First-principles data

When interstitial Mg in cristobalite-like GeSe2 in I-42d is calculated with HSE06 (remark: this charge state isn't settled), the shortest Mg–Se separation, defect charge -2 is 2.56 Å.